Calculated properties

| crystal | symmetry | theory | average distance between Lu and its 16 nearest neighbours [Å] |
|---|---|---|---|
| orthorhombic YLuOs4Si4 | Cmmm | PBEsol | 3.156 |